First-principles data

DFT-r2SCAN gives the (100) surface of Ti2ZnSn in I4/mmm (6.0 Å film) a near-Fermi-level density of states (DOS, window half-width ≈ 0.2 eV) of 0.885 states/eV per atom.